monoclinic InGaO3 by r2SCAN => G 61 GPa, Young's modulus 163 GPa
Cd15Be8NbO24 (P1) by r2SCAN => G 36 GPa, Young's modulus 98 GPa